compound, space group, case, method, result
triclinic C23H11F5Te2S2, #2, -, HSE06+D3(BJ), frequency of the lowest Γ-point optical mode (negative values denote imaginary frequencies) 28.59 cm-1
rhombohedral ScNaS2, #166, uniaxial strain ∥ [11-20]: +3%, PBEsol, frequency of the lowest Γ-point optical mode (negative values denote imaginary frequencies) 137.8 cm-1; average electronic part of the relative permittivity 6.241; directionally averaged long-wavelength refractive index 2.498
monoclinic WNb2ZrC4, #12, -, SevenNet-l3i5 (machine-learned potential), frequency of the lowest Γ-point optical mode (negative values denote imaginary frequencies) 68.98 cm-1
trigonal Zn2Cu2Sr3As4, #164, -, SevenNet-l3i5 (machine-learned potential), frequency of the lowest Γ-point optical mode (negative values denote imaginary frequencies) 37.93 cm-1